With r²SCAN+U, we obtain for Mn₃OF₅ in #1 an average Bader charge of Mn of 1.75 e, an average Bader charge of O of -1.18 e and an average Bader charge of F of -0.81 e.